compound, space group, case, method, remark, result
"Ru/Si-terminated CsCl-type RuSi(110) precovered with 4.1 I per nm², with Ru(CO)₄ adsorbed", -, 0.97 nm² cell, RPBE//rev-vdW-DF2, the same calculation in rev-vdW-DF2 missed its lab check on clean surfaces, chemisorption or physisorption energy (negative if bound) -0.08 eV
clean (101̄0)-oriented GaN surface, -, "surface Ga atom (bonded to 3 N, and to C of the adsorbate; 0.1 Å below the adsorbate-free surface's top heavy atom) beside intact adsorbed hexafluoroacetylacetone (enol), coverage 1.01 per nm²", r2SCAN+rVV10, "at best metastable, as a reacted form is lower", Ga-N bond length (min) 1.90 Å; length of the longest gallium–nitrogen bond 1.97 Å; Ga(surface)-C(adsorbate) bond distance 2.13 Å
N_Si close to the SiO₂–Si(001) interface, -, "8.9 Å into the Si from interface 1, at a site bonded to 4 Si, Fermi level at the VBM of Si, against N2 molecules and Si", HISS, one site in one model; not checked against measurements, E_form(q = +1) 1.16 eV; E_form(q = 0) 1.67 eV; E_form(q = -1) 2.91 eV
β-Si₃N₄ (0001) facet functionalized with NH₂ at 6.0/nm² and NH at 6.0/nm², -, "O atom (in C2CoNO3; bonded to N) of the adsorbed product of the step Co(CO)3(NO) → Co(CO)2(NO)* + CO, coverage 0.67 per nm²", r2SCAN on r2SCAN+rVV10 geometries, "the product may have lower forms; less sure, as electrons probably drifted into a level that the hole pulls down", "Bader charge of O with the core hole (hole charge included) -0.42 e; ΔN_Bader of the adsorbate (core-hole state minus ground state, overestimates charge transfer) 0.22"
Al₃Ru₂, I4/mmm, "germanium diffusion via vacancies, on Al's site, paired with a vacancy of Al, rich limits set by the pure elements or spontaneous vacancies, ignoring other compounds", PBEsol on r2SCAN geometries, the same calculation in r2SCAN missed its lab check; an upper bound; diffusion in real samples may be far faster, "activation energy of diffusion with equilibrium vacancies, Ru-rich 2.80 eV; activation energy of diffusion with equilibrium vacancies, Al-rich 3.92 eV"
diamond-cubic Ge, Fd3̄m, "complex formed by a substitutional phosphorus impurity and a substitutional carbon impurity, net spin 0 μB at charge +1 and 1 μB at charge 0", HISS, the pair isn't bound at some charges, offset ΔQ of the potential energy curve minima for charge states +1 and 0 6.76 amu^½ Å; largest shift in atomic position between the relaxed +1 and 0 charge states 0.75 Å
the reaction MoO2Cl2* → MoO2Cl* + Cl* on Mo(321) precovered with 7.2 CO per nm², -, 1.11 nm² cell, harmonic transition-state theory on r2SCAN+rVV10//rev-vdW-DF2, "the same calculation in rev-vdW-DF2 missed its lab check on clean surfaces' barriers; the barrier may be too high, as the path starts above the reactants' lowest state; the surface itself rearranges; the layer rearranges into a higher form than its reference, and a lower one may exist; may be too fast, as any rise to the separated fragments isn't counted", "log10(reaction probability per collision from the gas) at 300 °C, site blocking by the layer ignored 0.0"
gaseous Ru(CH3CH(CH3)O)(acac)(CO)2, -, acac: acetylacetonate, ωB97X-D3(BJ), -, dipole moment μ 2.92 D
amorphous Y2Si2O7, -, "reaction Si-O + NH3 → Si-NH2 + H-O of one molecule with one Si-O bond, at the bond with the lowest transition state found", PBE0-D3(BJ) on r2SCAN+rVV10 geometries, "barely checked against measurements; a learned potential made the glass; probably about 0.2 eV too low, to judge by coupled cluster on molecules; the search is unsure in glasses with a metal; the attacked bond doesn't fully break; includes the molecule's move from another atom, where it may react more easily", transition-state energy above the molecule's lowest state beside the bond 1.15 eV
Ni(dmap)2 adsorbed on Ni/Si-terminated NiSi(111) precovered with 5.2 Cl per nm², -, "1.54 nm² cell, dmap: 1-dimethylamino-2-propoxide", RPBE//rev-vdW-DF2, "the same calculation in rev-vdW-DF2 missed its lab check on clean surfaces; the layer rearranges into a higher form than its reference, and a lower one may exist; an adsorbed state may be short-lived; the search may have missed a lower arrangement of the layer", ΔE_ads relative to the clean surface (positive = weaker adsorption) 3.10 eV
"SiCl₃OCH(CH₃)₂* → CH₃CH(CH₃)O* + SiCl₃* on the Si/Ti-terminated C54-TiSi₂(131) surface, indexed with a < b < c", -, -, r2SCAN+rVV10//rev-vdW-DF2, not checked against measurements, reaction energy for separately adsorbed reactants and products -1.62 eV
amorphous In-Ga-Zn-O (In:Ga:Zn = 10:1:1), -, "12 O atoms (those within 4 Å of the defect) at an O vacancy (charge +2; the missing O was bonded to 4 In; nearest metals In at 2.1 Å, In at 2.4 Å, In at 2.4 Å, In at 2.7 Å and In at 3.6 Å)", r2SCAN, "not checked against measurements; a learned potential made the glass; without the cell's charged background, about 0.2 eV higher per unit of positive charge", mean initial-state chemical shift in O 1s binding energy with respect to the same sites in the defect-free host 0.24 eV